{"formula": "Hf3Pt2PdZnIn2", "sg": "Amm2", "case": "(010) surface, 12.9 Å film", "xc": "r²SCAN+SOC", "remark": "doubtful: it includes the strain energy of another functional's geometry", "surface energy γ [J/m²]": 1.80}
{"formula": "TlBO3", "sg": "R-3c", "xc": "DFT (LDA)", "remark": "doubtful: it includes the strain energy of another functional's geometry", "E_f [eV per atom]": -1.77}
{"formula": "hexagonal LaH3O3", "sg": "P63/m", "xc": "r²SCAN+D4", "calculated maximum bandgap in the neighbourhood of the Fermi energy [eV]": 4.247, "calculated energy gap between occupied and unoccupied states [eV]": 4.247}
{"formula": "Sc6FeSe2 (scandium iron selenide)", "sg": "P-62m", "case": "(10-10) surface, thickness t = 19.0 Å", "xc": "vdW-DF3-opt2", "electron work function [eV]": 3.41}
{"formula": "ordered In0.125Ga0.875As", "sg": "Pm", "case": "H_i^{×} center, vs. pure elements, 32 atoms/cell", "xc": "DFT-HSE06", "remark": "doubtful: it includes the strain energy of another functional's geometry", "formation energy [eV]": 2.10}
{"formula": "Ca2ZnSn intermetallic", "sg": "P4/mmm", "case": "Ca_i^{×} center, vs. pure elements, 32 atoms/cell", "xc": "vdW-DF2", "remark": "doubtful: it includes the strain energy of another functional's geometry", "formation energy [eV]": 2.12}
{"formula": "Mg2Lu Laves phase(10-10) surface", "case": "thickness t = 5.1 Å", "xc": "DFT-HSE06", "D(E) averaged from about 0.2 eV below to about 0.2 eV above EF [states/eV per atom]": 0.896}
{"formula": "CsYSnCl6 (cesium yttrium tin chloride)", "sg": "P312", "xc": "DFT (LDA)", "orientationally averaged electronic relative permittivity εr,∞": 2.979, "orientationally averaged refractive index in the long-wavelength limit": 1.726, "optical birefringence (extraordinary minus ordinary)": -0.175}
{"formula": "NiAgCu2Al6 intermetallic", "sg": "P3m1", "xc": "DFT (LDA)", "remark": "doubtful: it includes the strain energy of another functional's geometry", "E_f [eV per atom]": -0.25}
{"formula": "Mn2Rh3Ge (manganese rhodium germanide)", "case": "(010) surface slab, thickness ≈ 13 Å, indices referred to the ordered cell, Re substituted for the outermost Mn", "xc": "HSEsol", "magnetic moment [μB/atom]": 1.42}
{"formula": "Na3TaS4", "sg": "I-42m", "case": "(100) surface, 12.3 Å film", "xc": "HISS", "remark": "doubtful: it includes the strain energy of another functional's geometry", "surface energy γ [J/m²]": 0.37}
{"formula": "GeS2", "sg": "Fdd2", "case": "Sn_Ge center (site 1 of 2), on 1 of 12 sublattice sites", "xc": "DFT-r2SCAN", "remark": "doubtful: it relaxed to a cell whose proportions differ from the given one's by over 8%", "calculated maximum bandgap in the neighbourhood of the Fermi energy [eV]": 2.803, "calculated energy gap between occupied and unoccupied states [eV]": 2.803, "experimental value": "undoped GeS2 (amorphous, glass): optical gap = 3.2 eV (approximate)"}
{"formula": "rock-salt PuAs(110) surface", "case": "thickness t = 12.2 Å", "xc": "DFT-r2SCAN", "remark": "doubtful: it includes the strain energy of another functional's geometry", "surface energy γ [J/m²]": 1.26}
{"formula": "Pt12AgZn3", "sg": "P4/mmm", "case": "neutral Ag-on-Zn antisite (site 1 of 2), 32-atom cell", "xc": "DFT-r2SCAN", "average outward breathing displacement of the defect's nearest neighbours [Å]": 0.032, "maximum host-atom displacement [Å]": 0.050}
{"formula": "CrGa4", "sg": "R-3m", "xc": "DFT-r2SCAN", "lattice parameter a [Å]": 7.919, "unit cell dimension c [Å]": 4.851}
{"formula": "ordered In0.5Ga0.5Se", "sg": "P-6m2", "case": "V_In^{×} center (next to 1 In and 3 Se), periodic cell with 48 atoms", "xc": "r²SCAN+D3(BJ)", "average outward breathing displacement of the defect's nearest neighbours [Å]": -0.785, "maximum host-atom displacement [Å]": 1.358}
{"formula": "MgSiO3 ilmenite", "case": "As_Mg center, on 1 of 8 sublattice sites", "xc": "DFT-r2SCAN", "total spin magnetic moment of the cell [μB]": 1, "largest single-site spin moment (m_max) [μB]": 0.331}
{"formula": "Ge2C", "sg": "I41/amd", "case": "(110) surface, 3.7 Å film", "xc": "DFT-HSE06", "remark": "doubtful: it includes the strain energy of another functional's geometry", "surface energy γ [J/m²]": 1.64}
{"formula": "Pd2Au intermetallic", "sg": "C2/c", "case": "(001) surface, thickness t = 4.6 Å", "xc": "DFT-PBEsol", "surface energy γ [J/m²]": 1.38}
{"formula": "Hf2ZnN (hafnium zinc nitride)", "sg": "R-3m", "xc": "DFT-PBEsol", "E_f [eV per atom]": -1.04}
{"formula": "Cu12AlGe3 (copper aluminum germanide)", "sg": "Im-3m", "xc": "vdW-DF3-opt2", "D(E) averaged from about 0.4 eV below to about 0.4 eV above EF [states/eV per atom]": 0.311}
{"formula": "triclinic CaGe2O5", "case": "Rh_Ge center (site 1 of 3), on 1 of 8 sublattice sites", "xc": "r²SCAN+D3(BJ)-ATM", "total spin magnetic moment of the cell [μB]": 1, "largest single-site spin moment (m_max) [μB]": 0.491}
{"formula": "RaSb2O6", "sg": "P-31m", "case": "(11-20) surface, 8.0 Å film", "xc": "DFT-HSE06", "surface energy γ [J/m²]": 1.06}
{"formula": "4Hb-TaSe2", "xc": "DFT (LDA)", "D(E) averaged from about 0.4 eV below to about 0.4 eV above EF [states/eV per atom]": 0.558}
{"formula": "CaMg6Cu6 intermetallic", "sg": "P6/mmm", "case": "V_Mg^{×} center (12-fold site), vs. pure elements, 39 atoms/cell", "xc": "DFT-PBEsol", "remark": "doubtful", "formation energy [eV]": 0.18}
{"formula": "BeZnSe2 (beryllium zinc selenide)", "sg": "Cm", "case": "Cu_i^{×} center, vs. pure elements, 32 atoms/cell", "xc": "DFT-HSE06", "remark": "doubtful: it includes the strain energy of another functional's geometry", "formation energy [eV]": 3.26}
{"formula": "Fr4TlF5", "sg": "I4", "xc": "DFT-r2SCAN", "calculated maximum bandgap in the neighbourhood of the Fermi energy [eV]": 4.959, "calculated energy gap between occupied and unoccupied states [eV]": 4.959}
{"formula": "Ti10Ga3As3", "sg": "P-62m", "case": "neutral Ti interstitial, 48-atom cell", "xc": "r²SCAN-L", "D(E) averaged from about 0.4 eV below to about 0.4 eV above EF [states/eV per atom]": 0.771}
{"formula": "ordered ZnS0.25Te0.75", "sg": "Amm2", "case": "Te_Zn^{×} center (next to 1 S and 3 Te), periodic cell with 32 atoms", "xc": "DFT-PBEsol", "calculated maximum bandgap in the neighbourhood of the Fermi energy [eV]": 0.558, "calculated energy gap between occupied and unoccupied states [eV]": 0.558}
{"formula": "Ti2NiZn5", "sg": "I4/mmm", "xc": "DFT-HSE06", "remark": "doubtful: it includes the strain energy of another functional's geometry", "E_f [eV per atom]": -0.15}
{"formula": "Zr2Ni3Sn2 intermetallic", "sg": "R3m", "case": "(11-20) surface, thickness t = 4.3 Å", "xc": "DFT-PBEsol", "surface energy γ [J/m²]": 1.73}
{"formula": "Pd7Ni intermetallic", "sg": "Fm-3m", "case": "V_Pd^{×} center (next to 12 Pd), periodic cell with 32 atoms", "xc": "DFT-r2SCAN", "D(E) averaged from about 0.4 eV below to about 0.4 eV above EF [states/eV per atom]": 1.256, "spin polarization P close to the Fermi level [%]": -47.11, "largest single-site spin moment (m_max) [μB]": 1.124}